Calculated properties

an O vacancy in amorphous In2O3 (mean over samples, Fermi level at the conduction band minimum, against ½O2) was studied in HSE06 hybrid DFT (remark: a learned potential made the glass; not checked against measurements), where its E_form,min + E_mig (long-range), charge +2 equals 2.18 eV. Within r2SCAN meta-GGA, H interstitial in amorphous Ga-Zn-O (Ga:Zn = 2:1) (168-atom cell, configuration 4, Fermi energy at the conduction band edge, ½H₂ reference) (remark: a learned potential made the glass; the activation energy is too high, to judge by measurements) is found to have an E_form,min + E_mig (long-range), charge +1 of 0.62 eV.